Calculated properties

YSbTe (space group P4/nmm) by r2SCAN+rVV10 -> 4d-projected electron count per Y site in the occupied bands 2.0, 5s-projected electron count per Sb site in the occupied bands 1.7, barycentre of the filled part of the Sb 5s band referenced to the Fermi energy -9.18 eV, 5p-projected electron count per Sb site in the occupied bands 3.4, 5s-projected electron count per Te site in the occupied bands 1.7, barycentre of the filled part of the Te 5s band referenced to the Fermi energy -10.76 eV
Sm2O2Te (space group I4/mmm) by r2SCAN -> 5p-projected electron count per Te site in the occupied bands 4.8, centroid of the occupied Te 5p PDOS (E_VBM = 0) -1.78 eV
Cu4GaP10 (space group R3m) by r2SCAN -> 3d-projected electron count per Cu site in the occupied bands 9.7, barycentre of the filled part of the Cu 3d band referenced to the Fermi energy -2.72 eV, 4s-projected electron count per Ga site in the occupied bands 1.3, barycentre of the filled part of the Ga 4s band referenced to the Fermi energy -6.02 eV, 4p-projected electron count per Ga site in the occupied bands 2.1, barycentre of the filled part of the Ga 4p band referenced to the Fermi energy -3.55 eV
Sc3Cu4Ge2Si2 (space group Immm) by r2SCAN -> 3d-projected electron count per Sc site in the occupied bands 2.0, barycentre of the filled part of the Sc 3d band referenced to the Fermi energy -2.29 eV, 3d-projected electron count per Cu site in the occupied bands 9.7, barycentre of the filled part of the Cu 3d band referenced to the Fermi energy -3.81 eV, 4s-projected electron count per Ge site in the occupied bands 1.4, barycentre of the filled part of the Ge 4s band referenced to the Fermi energy -9.16 eV
SrMgCuSn2 (space group I-4m2) by r2SCAN -> 3d-projected electron count per Cu site in the occupied bands 9.8, barycentre of the filled part of the Cu 3d band referenced to the Fermi energy -2.83 eV, 5s-projected electron count per Sn site in the occupied bands 1.6, barycentre of the filled part of the Sn 5s band referenced to the Fermi energy -7.63 eV, 5p-projected electron count per Sn site in the occupied bands 3.8, barycentre of the filled part of the Sn 5p band referenced to the Fermi energy -2.39 eV
C12H15BrN2O2 (space group P2_1/m) by r2SCAN+rVV10 -> 2p-projected electron count per C site in the occupied bands 2.9, centroid of the occupied C 2p PDOS (E_VBM = 0) -4.15 eV, 1s-projected electron count per H site in the occupied bands 0.8, centroid of the occupied H 1s PDOS (E_VBM = 0) -4.44 eV, 2p-projected electron count per O site in the occupied bands 4.2, centroid of the occupied O 2p PDOS (E_VBM = 0) -4.51 eV
Ag2HgHF6 (space group Pc) by r2SCAN -> 2p-projected electron count per F site in the occupied bands 5.7, centroid of the occupied F 2p PDOS (E_VBM = 0) -3.99 eV
Cs2CdBr3Cl (space group Immm) by r2SCAN+rVV10 -> 3p-projected electron count per Cl site in the occupied bands 5.7, centroid of the occupied Cl 3p PDOS (E_VBM = 0) -1.47 eV
zirconium cobalt (ZrCo) (space group Pnma) by r2SCAN -> 4d-projected electron count per Zr site in the occupied bands 3.2, barycentre of the filled part of the Zr 4d band referenced to the Fermi energy -2.20 eV, 3d-projected electron count per Co site in the occupied bands 7.9, barycentre of the filled part of the Co 3d band referenced to the Fermi energy -1.88 eV
SrPd2Ge (space group R-3m) by r2SCAN -> 4d-projected electron count per Pd site in the occupied bands 9.4, barycentre of the filled part of the Pd 4d band referenced to the Fermi energy -3.24 eV, 4s-projected electron count per Ge site in the occupied bands 1.5, barycentre of the filled part of the Ge 4s band referenced to the Fermi energy -8.99 eV, 4p-projected electron count per Ge site in the occupied bands 3.2, barycentre of the filled part of the Ge 4p band referenced to the Fermi energy -3.12 eV
CuGaOS (space group P2_1/c) by r2SCAN -> 3d-projected electron count per Cu site in the occupied bands 9.8, centroid of the occupied Cu 3d PDOS (E_VBM = 0) -1.97 eV, 4s-projected electron count per Ga site in the occupied bands 0.7, centroid of the occupied Ga 4s PDOS (E_VBM = 0) -8.43 eV, 4p-projected electron count per Ga site in the occupied bands 0.8, centroid of the occupied Ga 4p PDOS (E_VBM = 0) -5.69 eV
Zr5Sn3Ge (space group P6_3/mcm) by r2SCAN -> 4d-projected electron count per Zr site in the occupied bands 3.1, barycentre of the filled part of the Zr 4d band referenced to the Fermi energy -1.78 eV, 5s-projected electron count per Sn site in the occupied bands 1.3, barycentre of the filled part of the Sn 5s band referenced to the Fermi energy -7.76 eV, 5p-projected electron count per Sn site in the occupied bands 3.0, barycentre of the filled part of the Sn 5p band referenced to the Fermi energy -2.58 eV
Rb2LaAcSe4 (space group P2/m) by r2SCAN+rVV10 -> 5f-projected electron count per Ac site in the occupied bands 0.5, centroid of the occupied Ac 5f PDOS (E_VBM = 0) -1.84 eV, 4p-projected electron count per Se site in the occupied bands 4.9, centroid of the occupied Se 4p PDOS (E_VBM = 0) -0.94 eV
CaMgAu6 (space group P4/mmm) by r2SCAN -> 5d-projected electron count per Au site in the occupied bands 9.8, barycentre of the filled part of the Au 5d band referenced to the Fermi energy -4.70 eV
MnGa2Te3S (space group P1) by r2SCAN+rVV10 -> 3d-projected electron count per Mn site in the occupied bands 5.3, centroid of the occupied Mn 3d PDOS (E_VBM = 0) -3.03 eV, 4s-projected electron count per Ga site in the occupied bands 1.1, centroid of the occupied Ga 4s PDOS (E_VBM = 0) -7.10 eV, 4p-projected electron count per Ga site in the occupied bands 1.9, 5s-projected electron count per Te site in the occupied bands 1.7
SrEuMnSe3 (space group Cmcm) by r2SCAN+rVV10 -> 5d-projected electron count per Eu site in the occupied bands 1.6, 4f-projected electron count per Eu site in the occupied bands 6.9, centroid of the occupied Eu 4f PDOS (E_VBM = 0) -0.09 eV, 3d-projected electron count per Mn site in the occupied bands 5.4, centroid of the occupied Mn 3d PDOS (E_VBM = 0) -4.08 eV, 4p-projected electron count per Se site in the occupied bands 4.9
Rb2AmTe3O12 (space group R-3m) by r2SCAN -> 4p-projected electron count per Rb site in the occupied bands 6.0, centroid of the occupied Rb 4p PDOS (E_VBM = 0) -9.85 eV, 6d-projected electron count per Am site in the occupied bands 1.4, centroid of the occupied Am 6d PDOS (E_VBM = 0) -3.89 eV, 5f-projected electron count per Am site in the occupied bands 5.9, centroid of the occupied Am 5f PDOS (E_VBM = 0) -1.08 eV
Pt6CuAl5 (space group Immm) by r2SCAN -> 5d-projected electron count per Pt site in the occupied bands 9.0, barycentre of the filled part of the Pt 5d band referenced to the Fermi energy -4.58 eV, 3d-projected electron count per Cu site in the occupied bands 9.8, barycentre of the filled part of the Cu 3d band referenced to the Fermi energy -3.04 eV, 3p-projected electron count per Al site in the occupied bands 2.3, barycentre of the filled part of the Al 3p band referenced to the Fermi energy -5.33 eV
CsAc(SeO4)2 (space group P-3) by r2SCAN -> 5p-projected electron count per Cs site in the occupied bands 6.0, centroid of the occupied Cs 5p PDOS (E_VBM = 0) -5.37 eV, 6d-projected electron count per Ac site in the occupied bands 1.0, centroid of the occupied Ac 6d PDOS (E_VBM = 0) -2.98 eV, 5f-projected electron count per Ac site in the occupied bands 0.4, centroid of the occupied Ac 5f PDOS (E_VBM = 0) -2.14 eV
La6P2NSe3 (space group C2/m) by r2SCAN+rVV10 -> 2p-projected electron count per N site in the occupied bands 4.0, barycentre of the filled part of the N 2p band referenced to the Fermi energy -2.67 eV, 4p-projected electron count per Se site in the occupied bands 4.5, barycentre of the filled part of the Se 4p band referenced to the Fermi energy -3.98 eV
CsU2(PO4)3 (space group P21/c) by r2SCAN+U -> 5p-projected electron count per Cs site in the occupied bands 6.0, centroid of the occupied Cs 5p PDOS (E_VBM = 0) -7.78 eV, 6d-projected electron count per U site in the occupied bands 1.4, centroid of the occupied U 6d PDOS (E_VBM = 0) -5.60 eV, 5f-projected electron count per U site in the occupied bands 2.7, centroid of the occupied U 5f PDOS (E_VBM = 0) -1.09 eV
Ag2InBSe4 (space group I-4) by r2SCAN -> 4p-projected electron count per Se site in the occupied bands 4.5, centroid of the occupied Se 4p PDOS (E_VBM = 0) -3.08 eV
Ca3Pt2Ga3 (space group Cmcm) by r2SCAN -> 5d-projected electron count per Pt site in the occupied bands 9.1, barycentre of the filled part of the Pt 5d band referenced to the Fermi energy -3.41 eV, 4s-projected electron count per Ga site in the occupied bands 1.5, barycentre of the filled part of the Ga 4s band referenced to the Fermi energy -6.24 eV, 4p-projected electron count per Ga site in the occupied bands 2.6, barycentre of the filled part of the Ga 4p band referenced to the Fermi energy -2.36 eV
Pb2V3O9 (space group P1) by r2SCAN+U -> 6s-projected electron count per Pb site in the occupied bands 1.9, centroid of the occupied Pb 6s PDOS (E_VBM = 0) -6.13 eV, 6p-projected electron count per Pb site in the occupied bands 0.8, centroid of the occupied Pb 6p PDOS (E_VBM = 0) -4.25 eV, 3d-projected electron count per V site in the occupied bands 2.9, centroid of the occupied V 3d PDOS (E_VBM = 0) -4.10 eV
YBiO2Se (space group P2_1/m) by r2SCAN -> 4d-projected electron count per Y site in the occupied bands 1.3, centroid of the occupied Y 4d PDOS (E_VBM = 0) -3.29 eV, 6s-projected electron count per Bi site in the occupied bands 1.8, centroid of the occupied Bi 6s PDOS (E_VBM = 0) -9.14 eV, 6p-projected electron count per Bi site in the occupied bands 1.5, centroid of the occupied Bi 6p PDOS (E_VBM = 0) -4.18 eV
Ag2Ga4Al3 (space group C2/m) by r2SCAN -> 4d-projected electron count per Ag site in the occupied bands 9.7, barycentre of the filled part of the Ag 4d band referenced to the Fermi energy -5.60 eV, 4s-projected electron count per Ga site in the occupied bands 1.2, barycentre of the filled part of the Ga 4s band referenced to the Fermi energy -5.89 eV, 4p-projected electron count per Ga site in the occupied bands 2.0, barycentre of the filled part of the Ga 4p band referenced to the Fermi energy -3.69 eV
YTaGe (space group I4/mmm) by r2SCAN -> 4p-projected electron count per Ge site in the occupied bands 3.1, barycentre of the filled part of the Ge 4p band referenced to the Fermi energy -2.66 eV
Sc3Rh4Sb (space group R-3m) by r2SCAN -> 5p-projected electron count per Sb site in the occupied bands 3.5, barycentre of the filled part of the Sb 5p band referenced to the Fermi energy -4.64 eV
Zn4In2Ga5 (space group C2/m) by r2SCAN -> 3d-projected electron count per Zn site in the occupied bands 9.9, barycentre of the filled part of the Zn 3d band referenced to the Fermi energy -7.77 eV, 5s-projected electron count per In site in the occupied bands 1.2, barycentre of the filled part of the In 5s band referenced to the Fermi energy -5.14 eV, 5p-projected electron count per In site in the occupied bands 2.0, barycentre of the filled part of the In 5p band referenced to the Fermi energy -3.76 eV
Pb2Ac2O7 (space group Fd-3m) by r2SCAN -> 6s-projected electron count per Pb site in the occupied bands 1.0, centroid of the occupied Pb 6s PDOS (E_VBM = 0) -6.60 eV, 6p-projected electron count per Pb site in the occupied bands 0.9, centroid of the occupied Pb 6p PDOS (E_VBM = 0) -2.97 eV, 6d-projected electron count per Ac site in the occupied bands 1.0, centroid of the occupied Ac 6d PDOS (E_VBM = 0) -2.06 eV
YMg3Rh8 (space group R3m) by r2SCAN -> 4d-projected electron count per Y site in the occupied bands 2.1, barycentre of the filled part of the Y 4d band referenced to the Fermi energy -2.48 eV, 4d-projected electron count per Rh site in the occupied bands 8.4, barycentre of the filled part of the Rh 4d band referenced to the Fermi energy -2.51 eV
SrUO2(TeO3)2 (space group C2/m) by r2SCAN+rVV10 -> 6d-projected electron count per U site in the occupied bands 1.7, centroid of the occupied U 6d PDOS (E_VBM = 0) -3.39 eV, 5f-projected electron count per U site in the occupied bands 2.6, centroid of the occupied U 5f PDOS (E_VBM = 0) -1.78 eV, 5s-projected electron count per Te site in the occupied bands 1.4, centroid of the occupied Te 5s PDOS (E_VBM = 0) -7.63 eV